| Formula | System | Functional | Bond order (Wiberg) between Cu and the ligand phenolic O | Cu–O(H2O) WBI |
|---|---|---|---|---|
| [Cu(C6H5O)(H2O)](aq) | linear, singlet, ligand bound by 1 phenolic O; ligand, in any protonation state: phenolate | ωB97M-V/SMD//B3LYP-D4 with no outer waters | 0.28 | 0.19 |